First-principles data

HSE06 gives MgZr2 (space group C2/m) an average DOS within approximately ±0.2 eV of the Fermi level of 0.367 states/eV per atom and an average v_F of 5.666 10⁵ m/s.